DFT results

Calculations on NH₂ adsorbed on NH-precovered Ir(211) with 9.1 NH per nm² (simulation cell of 1.09 nm² in the surface plane) with RPBE//rev-vdW-DF2 (remark: the same calculation in rev-vdW-DF2 missed its lab check on clean surfaces; the layer rearranges into a higher form than its reference, and a lower one may exist) yield a ΔE_f [NH₃(g)/H₂(g) reference] of 0.50 eV and a change in adsorption energy relative to the clean surface (positive = weaker binding) of 1.33 eV. Calculations on a neutral N atom on Si's site in H-covered Si(001)-2×1 (2.36 nm² cell) with rev-vdW-DF2//r2SCAN+rVV10 (remark: r2SCAN+rVV10 missed its lab check) yield a segregation energy from the ninth atomic layer to the top atomic layer, with that site's H gone to the gas as ½ H2 (negative if favourable) of -1.37 eV. Calculations on dimethylbis(methylcyclopentadienyl)hafnium adsorbed on a full inhibitor layer of (dimethylamino)trimethylsilane (bound by SiMe3(NMe2) + H* → SiC3H9* + C2H7N; 2.8 per nm²) on amorphous SiO₂ film surface with an areal OH density of 4.1/nm² (lateral cell area: 1.45 nm²) with transition-state theory on r2SCAN+rVV10 (remark: not checked against measurements; one patch of a glass that a learned potential made; the slab has a lower form; with estimated vibrations) yield a log10(k_des/s⁻¹) for molecular desorption at 150 °C of 12.1. With r2SCAN+rVV10, we obtain for RuO₄ adsorbed on Cl-terminated Si(100)-(2×1) with one Cl per dimer atom (coverage 0.85 per nm², reacted: split into Ru (on Si) and 4 × O (on Si), 4 Ru-O bonds opened) (remark: not checked against measurements; other products may be lower) a reaction energy for chemisorption from the gas, with reaction at the surface (negative = exothermic) of -7.26 eV.